Calculated properties

formation of the RhBr⁺/Br⁻ ion pair in electron collisions with free RhBr2 molecules / ωB97M-V//ωB97X-D3(BJ) (remark: not checked against measurements) / thermochemical threshold energy at 0 K: 7.93 eV
amorphous In-Ga-Zn oxide (In:Ga:Zn = 1:1:2), O atom (bonded to 2 In and 1 Zn; 3.21 Å from the defect) at an O vacancy holding one H (charge -1; as H on metal; the missing O was bonded to 1 In, 1 Ga and 2 Zn; nearest metals In at 1.7 Å, In at 2.1 Å, Zn at 2.2 Å, Ga at 2.7 Å and Zn at 3.2 Å) / DFT-r2SCAN (remark: such values missed their lab check; a learned potential made the glass; metals trap two of the electrons, and in HSE06 such forms are almost never as stable as charge +1; includes a lasting rearrangement of the glass; the sign means little, as η is near 1) / quadrupole coupling C_Q of ¹⁷O: 2.12 MHz / field-gradient asymmetry η: 0.94
Ta adatom on Mo(110) / r2SCAN+rVV10 / distance to the nearest Mo atom (at the easiest hop's saddle): 2.42 Å / height above the clean surface's outermost atom (at the easiest hop's saddle): 1.91 Å / Bader charge (at the easiest hop's saddle): 0.26 e / magnitude of its Hirshfeld spin moment (at the easiest hop's saddle): 0.00 μB
first intermediate in the aqueous cleavage of the Ga-O bond of Ga(OH)2(H2O)-OIn(OH)2(H2O) (a cluster model of an oxide of In, Ga, Zn or Sn, such as IGZO or ITO) by oxalic acid, 3 further explicit waters, etchant at 1 mol/L, a path on which the metal first binds the new group; at this point: with the bond whole and a new group other than water on the metal / ωB97M-V/SMD//B3LYP-D4 / Ga-O Wiberg bond order (bond to the leaving group): 0.42 / intrinsic atomic orbital charge on the central Ga: 1.32 e / intrinsic atomic orbital charge on the leaving O: -0.83 e
gas-phase reaction Al(CH3CH(CH3)O)(CH3)2 + Si(NH2)4 → Al(NHSi(NH2)3)(CH3CH(CH3)O)(CH3) + CH4, second reactant: a molecular model of an amino group; surface modeled: silicon nitride / PW6B95-D3(BJ)//ωB97X-D3(BJ) (remark: not checked against measurements; the new group bends back onto the metal, which a surface may not allow) / reaction enthalpy at 298 K: -164.8 kJ/mol
uncovered (0001) face of cobalt, C atom (bonded to 3 H and Si; one of 3 alike) of intact adsorbed SiMe3(NMe2), coverage 1.19 per nm² / RPBE ΔSCF on r2SCAN+rVV10 geometries (remark: not checked against measurements; the hole is probably overscreened in this small cell) / core-level C 1s binding-energy shift (relative to C bonded to 3 H and Si in gaseous SiMe3(NMe2), after adding the adsorbate-free surface's work function): -0.77 eV
hydroxylated monoclinic HfO2(-111), with 2.3 terminal OH and 2.3 bridging OH per nm², band of the C-N stretch of NH bonded to C and Hf (mixed with the bend of CH bonded to two C; one mode per cell) at the reacting site after the step OH* + aniline → NHPh* + H2O, 1.3 nm² cell / DFT-PBEsol (remark: not checked against measurements; the product may have lower forms) / infrared intensity (per cell, field normal to the surface): 25 km/mol
otherwise clean Si(001)-2×1, strained by +1.5% in its plane, reaction Cl* + H* → HCl(g) (recombinative desorption) at the two atoms of one dimer (Si-Cl and Si-H), 2.44 nm² cell / rev-vdW-DF2//r2SCAN+rVV10 (remark: not checked against measurements) / reaction energy (to the separated products): 2.68 eV / reaction energy (to the adsorbed products, before desorption): 2.58 eV / desorption energy of the gaseous product: 0.10 eV
gas-phase dissociative electron attachment e⁻ + Mo(PhEt)(CO)3 → Mo(PhEt)(CO)2⁻ + CO, PhEt: ethylbenzene / ωB97M-V//ωB97X-D3(BJ) (remark: not checked against measurements) / thermochemical threshold energy at 0 K: 1.06 eV
inward diffusion of H at the Al/Ni-terminated NiAl(110) surface, 1.4 H atoms/nm², from its most stable site on the surface to that up to 2.15 Å deep / r2SCAN+rVV10 on rescaled rev-vdW-DF2 geometries (remark: not checked against measurements) / overall barrier (without zero-point energy): 1.40 eV
zinc blende InP (F-43m), Si dopant on a P site (Si_P), charge -1, no free-carrier scattering / HSE06 (partly with r2SCAN force constants) + T-matrix and Boltzmann transport (remark: the same calculation in r2SCAN missed its lab check on dopants that give free carriers; the defect's scattering is probably a little low; the change in the bonds probably reaches beyond the atoms calculated) / threshold defect concentration (lowering the lattice thermal conductivity at 300 K by 10%): 3.4e+19 cm⁻³ / threshold defect concentration (lowering the lattice thermal conductivity at 300 K by 50%): 5.6e+20 cm⁻³
low-cristobalite SiO2 (101) facet terminated by single silanols at 4.9/nm², N atom (in C4H12NO3Si; bonded to 2 C and Si; accepting an H bond from O) of the adsorbed product of the step O-SiMe2(NMe2)* + O3 → O-SiMe(NMe2)(CH2-OOOH)* (earlier: SiMe2(NMe2)2 binds at O-H and loses NMe2 as HNMe2), coverage 0.61 per nm² / PBEsol ΔSCF on r2SCAN+rVV10 geometries (remark: not checked against measurements; the product may have lower forms) / core-level N 1s binding-energy shift (relative to N bonded to 2 C and Si in gaseous SiMe2(NMe2)2): 0.84 eV
solution-phase reaction S(O)2(OH)(OOH) + SiH2(SiH3)2 → H2SO4 + SiH2(SiH3)(OSiH3) (solvent: water), undissociated molecules at 1 mol/L in pure water, no explicit solvent / DLPNO-CCSD(T)/CBS//B3LYP-D4 plus ωB97M-V/SMD solvation (remark: checked against only a few measurements) / Gibbs energy of reaction at 25 °C: -518.3 kJ/mol
W (Im-3m), under a constant hydrostatic pressure of 4 GPa, in tension along [111], other stresses relaxed, stress and strain counted from the hydrostatic state / RPBE (remark: not checked against measurements) / ideal tensile strength (first peak of the true stress): 40.4 GPa / engineering tensile strain at the peak stress: 25 %
amorphous Si3N4 with 4.3 NH2 and 4.3 NH per nm², reaction N-H* + MoCl5 → N-MoCl4* + HCl at a full inhibitor layer of benzoic acid (bound by PhCOOH + NH2* → C7H5O2* + NH3; 4.3 per nm²), 1.16 nm² cell / r2SCAN+rVV10 (remark: an unconfirmed saddle; one patch of a glass that a learned potential made; the slab has a lower form) / reacting Mo-N distance at the transition state: 1.93 Å / reacting N-H distance at the transition state (shorter of two): 1.04 Å / reacting N-H distance at the transition state (longer of two): 3.12 Å / reacting Mo-Cl distance at the transition state: 2.54 Å / reacting H-Cl distance at the transition state: 2.72 Å
single Ru adatom on monolayer MoS2 under 3% of biaxial tension / r2SCAN+rVV10 / distance to the nearest S atom (at its lowest site): 2.27 Å / height above the clean surface's outermost atom (at its lowest site): 1.18 Å / Bader charge (at its lowest site): 0.43 e / magnitude of its Hirshfeld spin moment (at its lowest site): 1.35 μB
fluorinated alpha-Al2O3(0001), 10.2 F/nm², reaction Al(OCH3)3* → Al vacancy + Al(OCH3)3(g) at a top Al atom (originally bonded to 3 F and 3 O), in a rebuilt form of the surface, 1.37 nm² cell / r2SCAN+rVV10 (remark: not checked against measurements; the starting site has a lower form; the surface has many rebuilt forms, and lower ones may exist) / desorption energy of the etch product: 6.89 eV
amorphous In-Ga oxide (In:Ga = 1:1), O atom (neighbours Ga at 1.88 Å (which has 4 O), In at 2.22 Å (5 O), In at 2.23 Å (6 O), In at 2.37 Å (6 O); 3.46 Å from the defect) at an O vacancy (charge +1; the missing O was bonded to 2 In and 1 Ga; nearest metals In at 1.9 Å, In at 2.0 Å, Ga at 2.3 Å, Ga at 3.6 Å and Ga at 3.6 Å) / DFT-r2SCAN (remark: not checked against measurements; a learned potential made the glass; this form is never the stable one in HSE06) / isotropic ¹⁷O hyperfine coupling: -45.3 MHz / principal ¹⁷O hyperfine value (smallest in size): -37.3 MHz / principal ¹⁷O hyperfine value (middle in size): -37.5 MHz / principal ¹⁷O hyperfine value (largest in size): -61.2 MHz
3C-SiC (F-43m), Zn dopant on a Si site (Zn_Si), charge -2, no free-carrier scattering, 1e20 defects/cm³ / HSE06 (partly with r2SCAN force constants) + T-matrix and Boltzmann transport (remark: the same calculation in r2SCAN missed its lab check on dopants that give free carriers; the defect's scattering is probably a little low; may not be converged in the phonon mesh) / lattice thermal conductivity at 300 K (with only the defect's force-constant change): 353 W/(m K)
second transition state in the aqueous cleavage of the Si-H bond of Si(OSiH3)3-H (a cluster model of silicon's native oxide) by HF with HCl, 3 further explicit waters, etchant at 1 mol/L, its parts already together, associative path; at this point: Si-H breaks and H transfer / B3LYP-D4/C-PCM / Si-H distance (bond to the leaving group): 1.528 Å / magnitude of the imaginary frequency: 323 cm-1
Au(111) whose terrace holds 0.9 Br atoms per nm², etch step *AuBr + *Br → AuBr2(g) (the Au is an adatom, and takes Br from the terrace), 1.16 nm² cell / transition-state theory on rev-vdW-DF2//r2SCAN+rVV10 (remark: not checked against measurements; a higher saddle may lie on the way; the products lie above the transition state) / log10 of the rate constant of crossing the barrier in s⁻¹ (25 °C): 11.6 / log10 of the rate constant of crossing the barrier in s⁻¹ (250 °C): 11.9 / log10 of the rate constant of crossing the barrier in s⁻¹ (600 °C): 12.0
La2Rh3Si5 (Ibam), axes c < a < b / DFT-r2SCAN / lattice constant a: 10.020 Å / lattice constant b: 11.907 Å / lattice constant c: 5.871 Å
P63mc ZnO containing 2.6×10²¹ cm⁻³ of In_Zn substitutional defects (6.25% of Zn sites), periodic array of neutral dopants, at the undoped r2SCAN lattice, no spin-orbit coupling / HSE06 on r2SCAN geometries (remark: this method missed its lab check) / rise of the absorption edge (undoped host with as many electrons in rigid bands): 1.999 eV / optical effective mass (undoped host with as many electrons in rigid bands): 0.550 m_e / unscreened plasma energy (undoped host with as many electrons in rigid bands): 2.57 eV
isolated P⁰–S⁰ atom pair, lowest electronic state found, head-on collision, by centre-of-mass energy / scalar-relativistic Hartree-Fock (remark: not checked against measurements) / distance of closest approach (at 1000 eV): 0.4243 Å / distance of closest approach (at 3000 eV): 0.2576 Å
free-standing (100)-cut membrane of rutile-structured TiO2 (P42/mnm) comprising 6 cationic layers, 2×2 cell, with 2 × (O added as a peroxide) on each face per 54 Å² cell / one-shot HSE06 on r2SCAN+rVV10 orbitals and geometries (remark: this method missed its lab check; the k-mesh can miss a band edge) / ionisation energy (from the bulk band edge, mean of both faces): 8.42 eV
gaseous SiCl3(NHtBu)⁻, doublet, anion of: (tert-butylamino)trichlorosilane / ωB97X-D3(BJ) / shortest Si-Cl distance (center to ligand): 2.142 Å / longest Si-Cl distance (center to ligand): 2.311 Å / Si-N distance: 1.729 Å / smallest Cl-Si-Cl angle: 97 degrees / largest Cl-Si-Cl angle: 158 degrees / smallest Cl-Si-N angle: 91 degrees
AlTi (P4/mmm), interstitial N (N_i) diffusion, in the slowest direction, along [001] / RPBE + harmonic transition-state theory on rescaled r2SCAN geometries and vibrations (remark: not checked against measurements; run without spin, though r2SCAN would give the crystal moments; reaching this path from the most stable site may cost more) / log10 of the diffusivity in m²/s (100 °C): -35.3 / log10 of the diffusivity in m²/s (400 °C): -22.0 / log10 of the diffusivity in m²/s (800 °C): -15.9 / activation energy of diffusion (Arrhenius slope at 400 °C): 2.20 eV / log10 of the diffusion prefactor D0 in m²/s (400 °C): -5.5
MoP (P-6m2), freestanding 1.75-nm-thick (0001)-oriented thin film, 11 atomic layers, both faces Mo-terminated, with 5.5 F atoms/nm² adsorbed in an ordered layer on the top face, 300 K, current along [1-100] / PBEsol on rescaled r2SCAN geometries (remark: not checked against measurements) / ballistic conductance per width (Fermi level shifted by -0.2 eV): 14.8 G₀/nm / ballistic conductance per width (Fermi level shifted by -0.1 eV): 13.6 G₀/nm / ballistic conductance per width (Fermi level shifted by +0.1 eV): 13.7 G₀/nm / ballistic conductance per width (Fermi level shifted by +0.2 eV): 13.0 G₀/nm
wurtzite GaN doped with 33.3% Sc on the cation sites, (0001) film at +1% biaxial strain, one quasi-random Ga32Sc16N48 cell, single domain / r2SCAN+rVV10 (remark: not checked against measurements) / piezoelectric constant e33: 2.11 C/m² / piezoelectric constant e31: -0.51 C/m² / piezoelectric constant e15: -0.20 C/m² / piezoelectric constant e31,f of a clamped film: -1.73 C/m²
the gas-phase reaction SbEt3 + H2O → SbEt2(OH) + C2H6 / ωB97M(2)//PBE0-D3(BJ) (remark: not checked against measurements; the barrier from the reactants' complex may be much higher) / activation enthalpy at 298 K (one step, from separated reactants): 189.3 kJ/mol
uncovered (0001) face of ruthenium, band of the antisymmetric N-H stretch of NH2 bonded to two Ru (one mode per cell) at the reacting site after the step NH3 → NH2* + H* (NH3 dissociates at a bond to H), 1.0 nm² cell / r2SCAN+rVV10 (remark: not checked against measurements; the product may have lower forms) / infrared intensity (per cell, field normal to the surface): 0.2 km/mol
gas-phase electron-impact dissociative ionization Mo(O2CH)2 + e⁻ → O2CH⁺ (rearranged) + Mo(O2CH) + 2e⁻ / B2GP-PLYP-D3(BJ)//ωB97X-D3(BJ) (remark: not checked against measurements) / thermochemical threshold energy at 0 K: 13.02 eV